Within HSE06-D3(BJ)//r2SCAN+rVV10, the etch reaction 1/2 Ga2O3(s) + 3 HCl(g) + NH3(g) → GaCl3(NH3)(g) + 1.5 H2O(g) of bulk crystalline Ga$_{2}$O$_{3}$ (C2/m) (remark: only r2SCAN+rVV10 has a lab check's verdict) is found to have a ΔE$_{overall}$ per atom removed of -1.51 eV.

The etch reaction ZrF4(s) + HBr(g) → ZrF3Br(g) + HF(g) of bulk crystalline ZrF$_{4}$ (C2/c) was studied in r2SCAN+rVV10, where its ΔE$_{overall}$ per atom removed equals 2.77 eV.